When In1 N5 Sc4 in R-3m, #166 (+1% isotropic strain within the (0001) plane) is calculated with DFT (r2SCAN), the strain perpendicular to the (0001) plane is -0.440 %. When CaTiMoO6 in P312 (-2% uniaxial strain along [0001]) is calculated with DFT-PBEsol, the volume is 12.3 Å3/atom. We ran LAK on L1₁-ordered PtCu and found that its DOS within ~0.2 eV of EF is 0.394 states/eV per atom and its ⟨vF⟩ is 8.012 10⁵ m/s. When Mo1 P1 in P63/mmc, #194 (ε_[1-100] = -3%, uniaxial) is calculated with DFT-PBE, the E(ε) − E(0) is 11.22 meV/atom and the σ (uniaxial, tension positive) is -8.361 GPa. When Sr3NiRhO6 in R-3c is calculated with DFT (r2SCAN), the calculated k-mesh bandgap (can be wider than the actual bandgap, values under 0.1 eV given as 0) is 0.00 eV. When Cd1 Mg2 Te6 W1 in Imm2, #44 is calculated with DFT-PBE (remark: doubtful), the DOS within ~0.2 eV of EF is 0.198 states/eV per atom. We ran DFT-PBE on GaAl2N3 in P3m1 (+3% biaxial strain in the (0001) plane) and found that its strain perpendicular to the (0001) plane is -1.058 %. We ran GFN1-xTB (tight binding) on Ge1 Si2 Sn1 in Pmm2, #25 (+2% isotropic strain within the (001) plane) and found that its volume is 25.0 Å3/atom. We ran r²SCAN+rVV10 on Mg1 O2 Sr1 in P4/mmm, #123 and found that its mh* (harmonic average over directions) is 1.053 m_e. We ran DFT-PBE on a 2D sheet of S1 Se3 Sn1 V1 (biaxial strain ε∥ = +1.6%) and found that its net magnetic moment μ is 0.14 μB per atom. When Hf4 S5 Se1 Te2 in P3m1, #156 is calculated with rev-vdW-DF2, the DOS within ~0.4 eV of EF is 0.404 states/eV per atom. When MnRuO3 in R3c (-1% biaxial strain in the (0001) plane) is calculated with DFT-PBE, the strain perpendicular to the (0001) plane is 1.223 %. When Pb1 S2 Zn1 in P4/mmm, #123 is calculated with DFT-PBEsol, the calculated band gap is 0.00 eV. When O4 Si1 Ti1 in F222, #22 is calculated with SevenNet-0+D3(BJ) (machine-learned potential), the volume is 16.7 Å3/atom. We ran DFT (LDA) on C1 Cl2 Ga2 in P-3m1, #164 and found that its volume is 15.3 Å3/atom. When Si5GeN8 in Pm (+1.2% uniaxial strain along [010]) is calculated with GFN1-xTB (tight binding), the average electron effective mass is 0.88 m_e.